Q: What does DFT-PBEsol give for a neutral H interstitial in Hf3TiO8 (space group I-42m) (24-atom cell)?
A: The displacement d_max of the most displaced host atom is 0.375 Å.

Q: What does DFT-PBE give for a neutral Al interstitial in AlSb (space group F-43m) (32-atom cell)?
A: The displacement d_max of the most displaced host atom is 0.097 Å.

Q: What does DFT-PBEsol give for neutral O_i in B6PN5 (space group P31m, #157) (calculated in a cell of 36 atoms)?
A: The displacement d_max of the most displaced host atom is 0.597 Å.

Task: estimate the DFT-PBEsol result for neutral V_N (next to 1 Si) in Zr3Si3N8 (space group R3, #146) (calculated in a cell of 28 atoms).
Answer: displacement d_max of the most displaced host atom 0.518 Å

Task: estimate the DFT-PBEsol result for neutral O_i in Ir3Mo (space group Pm-3m, #221) (calculated in a cell of 32 atoms).
Answer: displacement d_max of the most displaced host atom 0.206 Å

Q: What does DFT-PBEsol give for neutral P_i in AgPS3 (space group C2/m, #12) (calculated in a cell of 30 atoms)?
A: The displacement d_max of the most displaced host atom is 1.409 Å.

Q: What does DFT-PBEsol give for neutral As_i in ordered NiAs0.5Sb0.5 (space group P-6m2, #187) (calculated in a cell of 32 atoms)?
A: The displacement d_max of the most displaced host atom is 2.078 Å.

Q: What does DFT (LDA) give for neutral La_i in NiLa2Si3 (space group P-6m2, #187) (calculated in a cell of 24 atoms) (remark: doubtful: the result may have an error that comes from the set-up or the analysis)?
A: The displacement d_max of the most displaced host atom is 2.208 Å.

Q: What does DFT-r2SCAN give for neutral O_i in half-Heusler SnPdZr (calculated in a cell of 24 atoms)?
A: The displacement d_max of the most displaced host atom is 0.430 Å.

Q: What does DFT-PBEsol give for neutral H_i in beta-Ge3N4 (calculated in a cell of 28 atoms)?
A: The displacement d_max of the most displaced host atom is 0.296 Å.

Task: estimate the DFT-PBE result for neutral O_i in ordered Zr0.5Ti0.5N (space group R-3m, #166) (calculated in a cell of 28 atoms).
Answer: displacement d_max of the most displaced host atom 0.299 Å

Q: What does DFT-PBEsol give for neutral Si_i in GeSi5 (space group Imm2, #44) (calculated in a cell of 30 atoms)?
A: The displacement d_max of the most displaced host atom is 0.172 Å.

Task: estimate the DFT-PBE result for neutral O_i in ordered GaAs0.25P0.75 (space group P-43m, #215) (calculated in a cell of 32 atoms).
Answer: displacement d_max of the most displaced host atom 0.488 Å

Task: estimate the DFT-PBE result for neutral Li_i in ordered Sc0.75Al0.25N (space group Pm-3m, #221) (calculated in a cell of 32 atoms).
Answer: displacement d_max of the most displaced host atom 0.747 Å

Task: estimate the DFT-PBEsol result for neutral C_i in InZr2C MAX phase (calculated in a cell of 32 atoms).
Answer: displacement d_max of the most displaced host atom 0.186 Å

Task: estimate the DFT-PBEsol result for a neutral Mn interstitial in Na2Mn2CS (space group P4mm) (24-atom cell) (remark: doubtful).
Answer: displacement d_max of the most displaced host atom 2.054 Å